formula & symmetry & functional & bulk modulus K [GPa] & measured \\
\hline
CaLaSe2 & P4/mmm & r²SCAN & 63 & - \\
CsN3 & R-3m & PBEsol & 14 & CsN3 (I4/mcm): bulk modulus = 18 GPa \\